Within r2SCAN+D3(BJ), H5NBr2 [#44] (at 6 GPa) (remark: without LO-TO splitting) is found to have a top optical phonon of 3259 cm-1.